* hexagonal Ti4SiN2(20-21) slab (P63/mmc, no. 194): r2SCAN meta-GGA vacuum work function 3.8 eV